reaction Mo(CH2CHCH2)Cp(CO)2* → Mo(cyclo[CCHCHCHCH])(CH2CHCH2)(CO)2* + H* on Mo(321) precovered with 1.8 CH2CHCH2 per nm², 1.67 nm² cell by r2SCAN+rVV10//rev-vdW-DF2 (remark: the same calculation in rev-vdW-DF2 missed its lab check on clean surfaces' barriers; the layer rearranges into a higher form than its reference, and a lower one may exist; an adsorbate's ring lies on the surface, and has nearly left its metal; the search may have missed a lower arrangement of the layer) -> E_TS − E_IS, with the adsorbed reactant as initial state 0.97 eV
the reaction Ru(chd)(CO)3* → Ru(chd)(CO)2* + CO* on Ru(10-15) precovered with 5.9 CO per nm², 1.69 nm² cell, chd: 1,3-cyclohexadiene by r2SCAN+rVV10//rev-vdW-DF2 (remark: the same calculation in rev-vdW-DF2 missed its lab check on clean surfaces' barriers) -> E_TS − E_IS, with the adsorbed reactant as initial state 0.12 eV
reaction Hf(N(CH3)2)3(NH3)* → Hf(N(CH3)2)3(NH2)* + H* on Hf/N-terminated HfN(100) by RPBE//rev-vdW-DF2 (remark: the barrier may be too low, as DFT didn't follow the whole path) -> E_TS − E_IS, with the adsorbed reactant as initial state 0.36 eV
elementary step SiH₂I₂* → SiH₂I* + I* at the Si/Ti-terminated (0001) surface of Ti₅Si₃ by optB88-vdW//rev-vdW-DF2 (remark: the same calculation in rev-vdW-DF2 missed its lab check; the program warned about an electronic state; an adsorbate has partly split; it probably has a faster way to split) -> E_TS − E_IS, with the adsorbed reactant as initial state 0.30 eV
surface reaction Rh(CH₂CHCH₂)(CO)₂(ads) → Rh(CO)₂(ads) + CH₂CHCH₂(ads) on CO-covered Rh(111) (7.9 CO per nm²), 1.01 nm² cell by rev-vdW-DF2 (remark: this method missed its lab check on clean surfaces' barriers; the barrier may be too high, as the path starts above the reactants' lowest state; the layer rearranges into a higher form than its reference, and a lower one may exist; a lower path may have been missed) -> E_TS − E_IS, with the adsorbed reactant as initial state 2.23 eV, transition-state level on the energy profile, with the gas-phase reactant as zero 0.05 eV
the reaction HCHO* → CH2* + O* on Ir(111) precovered with 1.9 (EtCp) per nm², 1.61 nm² cell by r2SCAN+rVV10//rev-vdW-DF2 (remark: the same calculation in rev-vdW-DF2 missed its lab check on clean surfaces' barriers) -> E_TS − E_IS, with the adsorbed reactant as initial state 1.01 eV
CH₃CNCH₃* → CH₃NCCH₂* + H* on the Al-terminated Ni₂Al₃(101̄1) surface by r2SCAN+rVV10//rev-vdW-DF2 (remark: the same calculation in rev-vdW-DF2 missed its lab check) -> E_TS − E_IS, with the adsorbed reactant as initial state 1.17 eV
reaction Co(tmeda)Cl2* → CoCl2* + tmeda* on Si-terminated CoSi2(111) precovered with 8.1 Cl per nm², 1.49 nm² cell, tmeda: tetramethylethylenediamine by r2SCAN+rVV10//rev-vdW-DF2 (remark: the same calculation in rev-vdW-DF2 missed its lab check on clean surfaces' barriers; the surface itself rearranges; only an estimate, as no saddle converged) -> E_TS − E_IS, with the adsorbed reactant as initial state 2.43 eV, transition-state level on the energy profile, with the gas-phase reactant as zero 1.52 eV
reaction Co(tmeda)Cl2* → Co(CH3N(CH2)CH2CH2N(CH3)CH3)Cl2* + H* on Co/Si-terminated CoSi(100) precovered with 3.8 I per nm², 1.56 nm² cell, tmeda: tetramethylethylenediamine by optB88-vdW//rev-vdW-DF2 (remark: the same calculation in rev-vdW-DF2 missed its lab check on clean surfaces' barriers; the search may have missed a lower arrangement of the layer) -> E_TS − E_IS, with the adsorbed reactant as initial state 1.49 eV
reaction Al(N(CH3)2)2(Cp)* → Al(N(CH3)2)2* + (Cp)* on Al-terminated D023-ZrAl3(110) by RPBE//rev-vdW-DF2 -> E_TS − E_IS, with the adsorbed reactant as initial state 0.42 eV, transition-state level on the energy profile, with the gas-phase reactant as zero -0.68 eV
reaction Al(N(CH3)2)(Cp)* → Al(N(CH3)2)* + (Cp)* on Al/Cu-terminated θ-CuAl2(101) by optB88-vdW//rev-vdW-DF2 (remark: the same calculation in rev-vdW-DF2 missed its lab check) -> E_TS − E_IS, with the adsorbed reactant as initial state 0.49 eV
elementary step AlH(CH₃)₂* → Al(CH₃)₂* + H* at the Al/Ru-terminated (110) surface of RuAl by rev-vdW-DF2 (remark: this method missed its lab check; it probably has a faster way to split) -> E_TS − E_IS, with the adsorbed reactant as initial state 0.30 eV, transition-state level on the energy profile, with the gas-phase reactant as zero -2.51 eV
bond scission in adsorbed CH₂CCHCCH₂ yielding CH₂CCHCCH* + H* on the Ni/Si termination of NiSi(010) (Miller indices for b < a < c) by RPBE//rev-vdW-DF2 (remark: the barrier may be too low, as DFT didn't follow the whole path) -> E_TS − E_IS, with the adsorbed reactant as initial state 1.32 eV